Calculated properties

tetragonal cupric chromite (I41/amd) was studied in Boltzmann equation in r2SCAN+U (remark: without scattering by spins), where its κ_lat anisotropy ratio (max/min) at room temperature from BTE calculations using r2SCAN with a Hubbard U correction equals 1.15, its κ_lat along the lowest-conductivity axis (T = 300 K, BTE, r²SCAN+U) equals 6.02 W/m-K, its average lattice thermal conductivity at room temperature from the Boltzmann transport equation with r2SCAN+U equals 6.64 W/m-K and its mean phonon thermal conductivity κph at room temperature and 50 nm grain size calculated using r2SCAN with a Hubbard U correction equals 3.9 W/m-K.